First-principles data

Q: What does DFT-PBEsol give for Pd_6/WC(0001)-W (clean surface, W-terminated) (best structure from the search, no reaction with the substrate) (remark: the same calculation in r2SCAN+rVV10 missed its lab check; a larger cell may hold a lower, longer shape)?
A: The energy gain per atom on clustering of isolated adatoms (positive if clustering is favorable) is 0.19 eV, the dissociation energy for loss of one atom as an isolated adatom is 0.35 eV, the formation energy per metal atom (reference: bulk metal) is -0.65 eV, the cohesive energy per atom of the adsorbed cluster, including its bonding to the surface, vs. free atoms (positive = bound) is 5.09 eV, the energy to split into supported clusters of 4 and 2 atoms is 0.58 eV and the energy to split into supported clusters of 3 and 3 atoms is 0.53 eV.

Task: estimate the HSE06+D3(BJ)//r2SCAN+rVV10 result for Ru4 adsorbed on NH2-terminated α-cristobalite SiO2(101) with 4.9 groups per nm² (best structure from the search, no reaction with the substrate) (remark: the same calculation in r2SCAN+rVV10 missed its lab check; may include a change of the surface itself; an atom lies within the surface; includes the cost of raising sunken adatoms to the surface; the program warned about an electronic state; the surface is metastable, as it has a lower form; the flat form isn't level).
Answer: energy gain per atom on clustering of isolated adatoms (positive if clustering is favorable) 1.08 eV

Task: estimate the HSE06+D3(BJ)//r2SCAN+rVV10 result for a 2-atom Ir cluster on bare bixbyite In2O3(111) (lowest form found, including any reaction with the surface) (remark: the same calculation in r2SCAN+rVV10 missed its lab check; it reacts with the surface, and a lower structure may well be missing).
Answer: energy gain per atom on clustering of isolated adatoms (positive if clustering is favorable) 0.51 eV and cohesive energy per atom of the adsorbed cluster, including its bonding to the surface, vs. free atoms (positive = bound) 4.58 eV

Task: estimate the DFT-PBEsol result for Ta3 cluster adsorbed on clean alpha-Al2O3(0001) (best structure from the search, no reaction with the substrate) (remark: the same calculation in r2SCAN+rVV10 missed its lab check).
Answer: energy gain per atom on clustering of isolated adatoms (positive if clustering is favorable) 1.89 eV, dissociation energy for loss of one atom as an isolated adatom 3.45 eV, formation energy per metal atom (reference: bulk metal) 2.98 eV and cohesive energy per atom of the adsorbed cluster, including its bonding to the surface, vs. free atoms (positive = bound) 5.95 eV